First-principles data

When Rh3V2Mg (P4/mmm) is calculated with PBEsol, the enthalpy of formation is -0.4 eV/atom.
When the (101) facet of Co4Ir (I4/mmm) (7.6 Å film) is calculated with PET-OMat-S (machine-learned potential), the surface energy per unit area is 2.4 J/m^2.
We ran HSE06 on MnPbAgLiCl6 (R3) and found that its density is 3.819 g/cm3, its ⟨d_NN⟩ is 2.581 Å, its a-axis lattice constant is 6.669 Å, its lattice parameter c is 19.97 Å, its avg. distance from Ag to its 6 NNs is 2.883 Å and its avg. distance from Li to its 6 NNs is 2.613 Å.
We ran r2SCAN+D3(BJ)+SOC on a two-dimensional (2D) nanosheet of PtNbS2Se2 (Pm) (1 layer) and found that its computed bandgap is 0.0 eV.